{"formula": "Ge3C5", "sg": "Cm", "case": "at 1.5 GPa", "xc": "GFN1-xTB (tight binding)", "volume [Å³ per atom]": 13.0}
{"formula": "Mg₄MnO₅", "sg": "I4/mmm, no. 139", "case": "(001)-plane biaxial strain: -1%", "xc": "MACE-MPA-0 (machine-learned potential)", "energy relative to the unstrained cell [meV/atom]": 1.652, "mean in-plane stress, positive in tension [GPa]": -2.678}
{"formula": "Ba₂OTe", "sg": "P3m1, no. 156", "xc": "PBE", "electron effective mass [electron masses]": 0.35}
{"formula": "ordered Cd₀.₅Zn₀.₅Se", "sg": "P4̄m2, no. 115", "xc": "PBEsol+D3(BJ)", "volume [Å³ per atom]": 24.3}